First-principles data

| compound | space group | system | functional | remark | result |
|---|---|---|---|---|---|
| diamond (C) | - | nitrogen-vacancy (NV) center (N_{C}–v_{C}), charge -2, spin 1/2, about Cs symmetry, nucleus: C with 3 C at 1.48 to 1.51 Å, with the most spin, mean of 2 alike | DD-PBE0 on HSE06 geometries | - | ¹³C isotropic hyperfine parameter a_iso 216 MHz; dipolar part of the ¹³C hyperfine interaction, (A∥ − A_iso)/2 40.9 MHz; Voronoi spin population of the atom 0.384 electrons |
| 4H-SiC | - | N interstitial defect (Nᵢ), 4H polytype, charge 0, spin 1/2, about Cs symmetry, nucleus: C with 4 Si at 1.85 to 1.90 Å, 2.78 Å from the atom with the most spin, mean of 4 alike | r2SCAN on HSE06 geometries | in a test radical the isotropic part was over 25% off the all-electron value | ¹³C isotropic hyperfine parameter a_iso 18.2 MHz; dipolar part of the ¹³C hyperfine interaction, (A∥ − A_iso)/2 2.82 MHz |
| β-Si3N4 | P63/m | C on Si's site, charge -3, spin 1/2, about C1 symmetry, nucleus: C with 2 N at 1.45 Å and 1 Si at 1.94 Å, part of the defect and with the most spin | HSE06 | this charge is never the stable one | ¹³C isotropic hyperfine parameter a_iso 201 MHz; dipolar part of the ¹³C hyperfine interaction, (A∥ − A_iso)/2 75.5 MHz; Voronoi spin population of the atom 0.693 electrons; s-orbital spin population in the atom's PAW sphere 0.041 electrons; PAW-sphere p spin population of the atom 0.397 electrons |